ClFe$_2$P, $\mathrm{Si_{P}}$ center in a sheet, dopant: Si, 11.1%
functional: WC
remark: doubtful: differences from other cells or methods may come from unequal k-meshes, smearings or other settings
total spin magnetic moment of the cell: 39.12 Bohr magnetons
maximum local spin moment: 2.071 Bohr magnetons

WMo4 (space group I4/m), (110) surface, 4.9 Å film
functional: RPBE
remark: doubtful: it includes the strain energy of another functional's geometry
γ$_{surf}$: 3.1 J/m^2

α2-GaTi$_3$, $\mathrm{Mn_{Ti}}$ center, on 1 of 18 sublattice sites
functional: HSE06 hybrid DFT
remark: doubtful: the moment doesn't fit the electron count, so bands are partly filled on this k-mesh
theoretical occupied-unoccupied gap: 0.000 eV
total spin magnetic moment of the cell: 2.5 Bohr magnetons
maximum local spin moment: 4.041 Bohr magnetons

ilmenite-type NiO$_3$Ti, neutral $\mathrm{V_{Ni}}$ center, 40-atom cell, chemical potentials of the pure elements
functional: DFT (PBE)
remark: doubtful
formation energy: 2.0 eV

cubic AlCuRu (space group No. 216), (110) surface, 6.0-Å-thick slab
functional: PW91
WF: 4.5 eV

R8 Si (space group No. 148)
functional: DFT (PBEsol)
a: 9.380 Å
c lattice constant: 5.610 Å

S$_3$Se$_2$Sn$_3$Te, isolated sheet
functional: DFT (PBE)
remark: doubtful
VBM depth below vacuum: 6.1 eV

tetragonal N$_3$Ti$_2$V (space group No. 139), $\mathrm{Fe_{V}}$ center, on 1 of 5 sublattice sites
functional: PET-OMat-S (machine-learned potential)
ΔE$_{sub}$: 2.0 eV